Calculated properties

Task: estimate the r²SCAN+rVV10 result for tetragonal Cd2HgSeS2 (I-4m2).
Answer: theoretical density 5.98 g cm⁻³, energy relative to the most stable decomposition products 44 meV atom⁻¹ and cohesive energy (E_coh) 2.61 eV atom⁻¹

Task: estimate the r²SCAN result for rhombohedral Be2BN (R-3m).
Answer: theoretical density 2.42 g cm⁻³, energy relative to the most stable decomposition products 125 meV atom⁻¹, cohesive energy (E_coh) 5.32 eV atom⁻¹ and N(EF) 0.13 per eV per atom

Task: estimate the r²SCAN result for the (11-20) surface of Co2Sn3Te3 (R-3) (no spin) (remark: may be polar).
Answer: surface energy σ 0.81 J/m^2

Task: estimate the r²SCAN+rVV10 result for hexagonal W2VNaS6 (P63/mcm).
Answer: magnetic moment per atom 0.00 μ_B/atom

Q: What does r²SCAN give for cubic Al12Mg13Ca4 (I-43m)?
A: The theoretical density is 2.18 g cm⁻³, the energy relative to the most stable decomposition products is 41 meV atom⁻¹, the cohesive energy (E_coh) is 2.66 eV atom⁻¹ and the N(EF) is 0.34 per eV per atom.

Q: What does r²SCAN+rVV10 give for tetragonal ZnSiAs2 (zinc silicon arsenide) (P-4m2)?
A: The magnetic moment per atom is 0.00 μ_B/atom.

Q: What does r²SCAN+rVV10 give for TaNbSiTe4 (P21)?
A: The theoretical density is 7.47 g cm⁻³, the energy relative to the most stable decomposition products is 0 meV atom⁻¹ and the cohesive energy (E_coh) is 4.79 eV atom⁻¹.

Q: What does Boltzmann equation in r²SCAN+rVV10 give for tetragonal GaBeBSe4 (I-4) (temperature: 300)?
A: The average κ_lat (r2SCAN+vdW, 300 K) is 15.7 W/m·K, the κ_lat along the lowest-conductivity axis (T = 300 K, BTE, r²SCAN) is 13.61 W/m·K, the lattice thermal conductivity anisotropy ratio κ_max/κ_min at room temperature (BTE, r2SCAN) is 1.47, the average relative linewidth ⟨Γ/ω⟩ at room temperature from the r2SCAN phonon Boltzmann equation is 0.49 % and the fractional contribution of intermode tunnelling to κph at room temperature from the phonon Boltzmann equation in r2SCAN is 0.34 %.

Q: What does r²SCAN give for half-Heusler PtMgSb?
A: The K0 is 105 GPa.

Task: estimate the HSE result for AlAsO4 (I41md).
Answer: calculated band gap Eg 3.04 eV

Task: estimate the r²SCAN result for rhombohedral Be6ScC4 (R-3m).
Answer: cell volume per atom 7.8 A^3/atom

Q: What does HSE give for trigonal Hf2ON2 (P-3c1)?
A: The ΔHf is -2.23 eV atom⁻¹.